Simulation summary

polar orthorhombic (Pca21) HfO2 with Gd on 6.25% of the cation sites and compensating vacancies on 1.56% of the O sites ((111) film at +2% biaxial strain, one quasi-random Hf30Gd2O63 cell, uniform polarization reversal with oxygen crossing the cation planes, through Pbcm) was studied in PBEsol (remark: not checked against measurements), where its switching barrier Eb equals 170.0 meV per formula unit, its ΔE(reversed − initial), same dopant site occupancy equals -2.3 meV per formula unit and its switched charge density along c divided by two (Ps) equals 70.2 μC/cm².

Within PBEsol on r2SCAN geometries, Zn migration by the interstitial mechanism in Nb4N3 (I4/mmm) (remark: not checked against measurements; a lower path may be missing) is found to have a migration barrier within the (001) plane of 3.85 eV, an Em (3D), upper bound of 4.61 eV and a transition-state solution energy of Zn, highest saddle, vs. elemental bulk Zn of 7.30 eV.

Within PW6B95-D3(BJ)//ωB97X-D3(BJ), the gas-phase protolysis VOCl3 + (CH3)2NNH2 → VO(CH3N(CH3)NH)Cl2 + HCl (remark: the same calculation in ωB97M-V missed its lab check on activation energies) is found to have an activation enthalpy ΔH‡ at 298 K for the singlet pathway from isolated reactants of -11.9 kJ mol⁻¹.

Within PBEsol on HSE06 geometries, a Ga-on-As antisite defect paired with a substitutional N impurity at the As site in gallium arsenide (charge 0, spin 1, about Cs symmetry, nucleus: Ga with 3 As at 2.44 to 2.45 Å and 1 Ga at 2.59 Å, 2.59 Å from the atom with the most spin, mean of 2 alike) (remark: the ground state is unsure) is found to have a net spin within the atom's Voronoi cell of 0.197 electrons.

Within HSE06-D3(BJ)//r2SCAN+rVV10, the etch step (*O)2(*S)SiF + HF(g) + NH3(g) → (*O)2SiF2 + *SH + NH3(g) (HF breaking the Si-S back bond, with NH3 as the proton's relay; S in place of one of the site's O neighbours) on α-cristobalite SiO2 cut along the (101) plane and hydroxylated to 4.9 Q³ Si–OH groups per nm² (computational cell spanning 1.63 nm² in the surface plane) (remark: not checked against measurements; a proton is already shared or passed in the adsorbed state) is found to have a coadsorption energy E_coads of both reactant molecules (negative = bound) of -1.62 eV.

Within PBEsol, the band of the symmetric Hf-O stretch of OH bonded to two Hf (mixed with the Hf-O stretch of OH bonded to Hf; one mode per cell) at the reacting site before the step O-H* + HfCl4 → O-HfCl3* + HCl on a-HfO2 (6.7 OH/nm²) (cell covering 1.2 square nanometres) (remark: not checked against measurements; one small patch, and a learned potential made the glass; less sure, as it couples to atoms that were held) is found to have an IR band intensity per simulation cell (electric field along the surface normal) of 15 km/mol.

Within r2SCAN, an O atom (bonded to 3 In; 3.91 Å from the defect) at interstitial H (charge -1; as H on metal; nearest metals Ga at 1.6 Å, In at 2.1 Å, In at 2.9 Å, Zn at 3.4 Å and Ga at 3.7 Å) in amorphous multicomponent oxide with In, Ga and Zn cations in a mole ratio of 2:1:3 (remark: such values missed their lab check; a learned potential made the glass; usually not the lowest form at this charge; includes a lasting rearrangement of the glass) is found to have a ¹⁷O QCC (C_Q) of 3.73 MHz and an electric-field-gradient (EFG) asymmetry η of 0.60.

Within r2SCAN molecular dynamics, the recoil ejection of Si(NH2) from the surface of amorphous Si2N2O with 1.7 NH2, 3.4 OH and 3.4 NH per nm² (single trajectory, 21.56 eV kick to the whole Si(NH2) group along the outward normal (2 Si-O and 1 Si-N surface bonds, Si 2.33 Å below the topmost atom), 1.18 nm² surface cell at 0 K) (remark: a learned potential made the glass) is found to have a maximum substrate atom displacement at the moment of Si(NH2) escape of 2.22 Å.

Within harmonic transition-state theory on rev-vdW-DF2, the reaction Ni(CH3CH(CH3)NCHCHNC(CH3)CH3)(iPr-dad)* → Ni(iPr-dad)* + CH3CH(CH3)NCHCHNC(CH3)CH3* on Ni(111) (iPr-dad: 1,4-diisopropyl-1,4-diazabutadiene) (remark: this method missed its lab check on barriers; the saddle has no imaginary mode on a rigid slab; close to its periodic image, so may depend on the cell's size) is found to have a log10(k_rev/s⁻¹) at 300 °C, per site at unit coverages of 1.2.

Within DD-r2SCAN, a missing Si atom paired with a F interstitial defect in 4H-silicon carbide (Si(h) site, total magnetization 0 μ_B (q = +1) and 1 μ_B (q = 0)) (remark: the same atoms are lower as another defect; the spin is unsure; such values missed their lab check) is found to have a reorganisation energy λ for q = +1, starting at the q = 0 equilibrium geometry of 0.29 eV, a Huang–Rhys factor S for relaxation in charge state +1 from the geometry of charge state 0 of 5.8, an effective phonon frequency ħΩ for charge state +1 in the +1/0 configuration coordinate diagram of 40 meV, a reorganisation energy λ for q = 0, starting at the q = +1 equilibrium geometry of 0.39 eV, a Huang–Rhys factor S for relaxation in charge state 0 from the geometry of charge state +1 of 7.8 and an effective phonon frequency ħΩ for charge state 0 in the +1/0 configuration coordinate diagram of 42 meV.

A substitutional Co impurity at the Ti site in rutile (titanium dioxide) (M_tot = 2 μ_B at q = +1, M_tot = 1 μ_B at q = 0) was studied in DD-r2SCAN (remark: one charge is never the lowest (negative U); the same atoms are lower as another defect; depends on the cell's size; the host itself traps this carrier about as well), where its charge-state transition level (1+/0) referenced to the VBM equals 0.50 eV and its charge-state transition level (1+/0) under the CBM equals 2.98 eV.

Within r2SCAN, Hf0.5Zr0.5O2:(Sr,Ta) in the polar Pca2₁ phase, on 3.12% and 6.25% of cation sites respectively (fully relaxed (zero stress), one Zr15Hf14Ta2SrO64 SQS realization, single ferroelectric domain, Voigt axes 1 ∥ long lattice vector and 3 ∥ P counted from fluorite) (remark: not checked against measurements) is found to have a piezoelectric tensor element e33 of -1.37 C/m2, a piezoelectric tensor element e31 of -2.06 C/m2, a piezoelectric tensor element e32 of -1.67 C/m2, a piezoelectric tensor element e15 of -0.28 C/m2 and a piezoelectric tensor element e24 of 0.75 C/m2.